Formula & Space group & Method & B0 [GPa] \\
\hline
tetragonal Au3 Nb1 & P4/mmm, No. 123 & HISS & 170 \\
Ba2MgCl6 & P-62m & GGA-PBEsol & 42 \\